First-principles data

MgO, N migration by the interstitial mechanism, rock-salt, charge -1 / CCSD(T) embedded in RPA+ (remark: this method missed its lab check) / migration barrier (in all three dimensions): 1.35 eV